Calculated properties

According to transition-state theory on optB88-vdW//r2SCAN+rVV10 (no better than guessing on published processes), the initial uptake of trichloro(cyclopentadienyl)hafnium after the inhibitor bis(dimethylamino)dimethylsilane (100 Pa; a layer with a one-molecule gap in each cell wherever it stays) on bare Ru(0001) versus amorphous HfO2 with 6.7 OH per nm² (precursor at 10 Pa) (remark: r2SCAN+rVV10 missed its lab check on sticking probabilities; first steps on ideal surfaces, not a film's selectivity; one patch of a glass that a learned potential made; the limits are for a further step that takes 1 s or no time; this approach missed its lab check on selectivity; uptake on HfO2 may be too high; uptake on Ru(0001) may be too high) has a lower limit of log_10[R_uptake(Ru(0001))/R_uptake(HfO2)] at 350 °C of -1.9 and an upper end of the range of log10(rate on Ru(0001) / rate on HfO2) for uptake at 350 °C of 0.2.